* Nb4AgSnC2 [P-6m2]: TM (remark: doubtful: it includes the strain energy of another functional's geometry) energy of formation -0.4 eV/atom
* Ga4Al3AsSb6 [Cm], Zn-on-Ga substitution (site 3 of 4), 1 in 12: optB88-vdW (remark: doubtful: it includes the strain energy of another functional's geometry) substitution energy 0.4 eV
* Ga4NPAs2 [I-42m], (100) surface, 8.0 Å film: HSE06 (remark: doubtful: the run may have ended in a false, metastable or unconverged electronic or spin state) work function 4.7 eV
* ScZrP2 [R-3m], Ta-on-Zr substitution, 1 in 7: r2SCAN substitution energy 2.0 eV
* (11-20) Ta2RuNiSi2 surface [R3m], 10.2 Å film: r2SCAN (remark: doubtful: the gap is so narrow that the bands may be crossed or inverted) calculated band gap 0.0 eV
* (100) RbAgO2 surface [C2/c], 16.3 Å film: vdW-DF-C09 electron affinity 4.3 eV
* SrIrSiGe2 [Fmm2]: LDA (remark: doubtful: it includes the strain energy of another functional's geometry) energy of mixing from SrIrGe3 and SrIrSi3 in the I4mm structure 18.65 meV/atom
* CrF5 [Pbcm]: r2SCAN+rVV10 largest spin moment on one atom 0.880 μB
* Hf3In4 [P4/mbm], Sc-on-Hf substitution (10-fold site), 1 in 12: r2SCAN lattice constant a 10.24 Å, lattice constant c 3.109 Å, mean distance from the doped site to its 10 nearest neighbours 3.116 Å, change in volume per atom 0.191 %
* (110) TiVCrMn surface [P4mm], 6.1 Å film: vdW-DF2 (remark: doubtful: the cells may be in different spin or electronic states, so their differences needn't come from the stated change) net moment 0.5 μB/atom
* La3Pd [Cmcm], neutral vacant La site (14-fold site), 24-atom cell: r2SCAN+SOC density of states within about 0.4 eV of the Fermi level 1.264 states/eV per atom
* TaVFe4 [F-43m]: r2SCAN density of states within about 0.4 eV of the Fermi level 0.742 states/eV per atom, spin polarisation near the Fermi level 43.23 %, largest spin moment on one atom 2.415 μB